First-principles data

r²SCAN predicts that Sm2MnGa6 [Fm-3m] has a reflectance trough wavelength of 440 nm and a reflectance R(λ_dip) of 53 %. r2SCAN+rVV10 gives Rb2Hg3UBr6 [C2/m] an atomic volume of 38.1 Å^3/atom. r2SCAN + SOC gives Ca6Pb2NH [Fm-3m] a Δ_SO of 1.01 eV, a magnitude of the valence-band spin splitting of 0.00 meV, a spin-splitting parameter α of the valence band of 0.00 eV Å, a SOC-induced conduction-band spin splitting of 0.00 meV and a CB spin-splitting coefficient α of 0.00 eV Å. r²SCAN gives La2Zn4InGa3 [P-4m2] an average interband ε₂ between 800 and 2500 nm of 30. r2SCAN+rVV10 gives Rb2TlBi [P21/m] an energy separation ΔE to the next valence band of 0.03 eV. r2SCAN+rVV10 predicts that KHC2O4 (potassium binoxalate) [P21/c] has an energy separation ΔE to the next valence band of 0.00 eV. r2SCAN+rVV10 gives Fr4PoS [P4/mmm] a m_e* (∥ ab) of 0.27 m₀ and an effective electron mass in the c direction of 0.26 m₀. r²SCAN predicts that K2PdO2 [Immm] has a dE_g/dP of 30.3 meV/GPa, a theoretical slope of E_g versus the natural logarithm of volume of -1.82 eV, a theoretical V(∂E_g^dir/∂V) of -1.92 eV and a B of 59.9 GPa.